## CaGaLiP₂ (I4̄m2)
PET-OMat-S (machine-learned potential) results
E_f: -0.72 eV/atom